Computed values

MgSc2MoO6 in R3, neutral O_i center, 40-atom simulation cell / r2SCAN+rVV10 / total spin magnetic moment of the cell 6 μ_B / largest on-site spin moment 1.151 μ_B
ordered In0.25Ga0.5Al0.25P in I-4, neutral V_Al center, 40-atom simulation cell / DD-r2SCANH / calculated widest gap in the density of states around EF 1.425 eV / calculated HOMO-LUMO gap 0.639 eV / total spin magnetic moment of the cell 3 μ_B / largest on-site spin moment 0.368 μ_B
Y4P3Se in I4/mmm, neutral V_P center (site 1 of 2), 32-atom simulation cell / DFT-r2SCAN / density of electronic states g(E) within roughly 0.4 eV on either side of the Fermi level 0.250 states/eV per atom
Pt in Fm-3m, (111) surface, 9.0 Å film / EAM (force field) / surface formation energy 1.62 J m⁻² [measured: Pt (Fm-3m): mean surface energy 2.28 J/m² (polycrystal)]
EuPt4In in F-43m, Ba substituting for Eu, 1 in 4 / DFT-HSE06 / substitutional energy 0.78 eV
Sc4C2SSe in P-6m2, (11-20) surface, 5.2 Å film / HISS+SOC / calculated bandgap 1.42 eV
Sr2Cu4ZnSi3 in P-4m2, neutral V_Si center (5-fold site), 30 atoms per supercell, pure elements as reference / DFT-PBEsol / E_f 1.75 eV
Sc6InS4 in P21/m, neutral V_Sc center (3-fold site), 44 atoms per supercell, pure elements as reference / DFT-r2SCAN / E_f 1.73 eV
Hf8Al2C3N3 in P-3m1, O_N center (site 2 of 2), 1 of 9 replaced / DFT-PBEsol / density of electronic states g(E) within roughly 0.4 eV on either side of the Fermi level 0.271 states/eV per atom
anti-B-sesquioxide-type Mg3N2(001), 10.6 Å thin film / DFT (LDA) (remark: doubtful: it includes the strain energy of another functional's geometry) / surface formation energy 2.43 J m⁻²
Co3NiSi8 in P4/mmm, Bi substituting for Si (next to 2 Co and 2 Ni), 1 in 32 / DFT-r2SCAN / substitutional energy 3.47 eV
CrMnRuSb in F-43m / DFT-r2SCAN / density of electronic states g(E) within roughly 0.2 eV on either side of the Fermi level 0.588 states/eV per atom / average Fermi velocity 2.855 10⁵ m/s / spin polarization around the Fermi energy 0.86 % / largest on-site spin moment 3.780 μ_B